Computed values

## SrCuScSe3 (Cmcm)
r2SCAN results
r2SCAN high-frequency relative permittivity: 7.72

## Hg2TeBr6 (P1)
HSE06 results
calculated min. direct gap: 1.37 eV